Computed values

## Ti<sub>2</sub>ZnAl (P4/mmm, tetragonal), neutral C<sub>i</sub> defect, 32-atom cell, from the pure elements
r²SCAN+D3(BJ) results
E<sub>f</sub>: -0.81 eV

## SnGe<sub>14</sub>C (P3m1, trigonal), neutral V<sub>Sn</sub> defect, 64-atom cell, from the pure elements
GGA-PBEsol results
remark: doubtful
E<sub>f</sub>: 0.96 eV

## Ga<sub>4</sub>PAsSb<sub>2</sub> (Amm2, orthorhombic), neutral Ga<sub>i</sub> defect, 32-atom cell, from the pure elements
GGA-PBEsol results
E<sub>f</sub>: 1.55 eV

## ZrAuGaSn (Pmmm, orthorhombic), neutral V<sub>Au</sub> defect, 32-atom cell, from the pure elements
GGA-PBEsol results
E<sub>f</sub>: 1.14 eV

## Y<sub>3</sub>AlO<sub>6</sub> (R-3, rhombohedral), neutral Al<sub>Y</sub> defect, 40-atom cell, from the pure elements
GGA-PBEsol results
E<sub>f</sub>: 2.86 eV

## AgGeAsO5 (C2/c), neutral H interstitial, 32-atom cell, from the pure elements
SevenNet-0 (machine-learned potential) results
E<sub>f</sub>: -0.29 eV

## In2B3N5 (Cm), neutral N vacancy (site 4 of 5), 30-atom cell, from the pure elements
r2SCAN meta-GGA results
E<sub>f</sub>: 0.94 eV

## Ba<sub>8</sub>Bi<sub>5</sub>Se (I-4, tetragonal), neutral V<sub>Ba</sub> defect (9-fold site), 28-atom cell, from the pure elements
optB88-vdW results
remark: doubtful: it includes the strain energy of another functional's geometry
E<sub>f</sub>: 3.07 eV

## Ta<sub>3</sub>Nb<sub>5</sub>P<sub>8</sub> (Amm2, orthorhombic), neutral Ta<sub>Nb</sub> defect (site 2 of 4), 32-atom cell, from the pure elements
BEEF-vdW results
E<sub>f</sub>: 0.15 eV

## Ga<sub>2</sub>TeS, neutral V<sub>S</sub> defect in a sheet, 32-atom cell, from the pure elements
N12 results
remark: doubtful: it includes the strain energy of another functional's geometry
E<sub>f</sub>: 2.66 eV

## Ti<sub>2</sub>MnIr<sub>2</sub>NiAl<sub>2</sub> (P-4m2, tetragonal), neutral V<sub>Ir</sub> defect (site 1 of 2), 32-atom cell, from the pure elements
DFT-LDA results
remark: doubtful: it includes the strain energy of another functional's geometry
E<sub>f</sub>: 3.41 eV

## BiGaSnTe (R3m, rhombohedral), neutral V<sub>Bi</sub> defect, 28-atom cell, from the pure elements
vdW-DF-cx results
remark: doubtful: it includes the strain energy of another functional's geometry
E<sub>f</sub>: 0.31 eV

## La<sub>2</sub>Pd<sub>4</sub>P<sub>3</sub> (C2, monoclinic), neutral V<sub>P</sub> defect (6-fold site), 36-atom cell, from the pure elements
r2SCAN meta-GGA results
E<sub>f</sub>: 2.90 eV

## Mg<sub>4</sub>La<sub>5</sub>Al (P4/mmm, tetragonal), neutral Al<sub>Mg</sub> defect (14-fold site), 40-atom cell, from the pure elements
r2SCAN meta-GGA results
E<sub>f</sub>: -0.55 eV

## SnGe<sub>5</sub>SSe<sub>5</sub> (Pm, monoclinic), neutral V<sub>Se</sub> defect (site 5 of 5), 24-atom cell, from the pure elements
GGA-PBEsol results
E<sub>f</sub>: 2.42 eV

## LiBa<sub>3</sub>Ru<sub>2</sub>O<sub>9</sub> (P-3m1, trigonal), neutral Li<sub>i</sub> defect, 30-atom cell, from the pure elements
SevenNet-0 (machine-learned potential) results
E<sub>f</sub>: -1.49 eV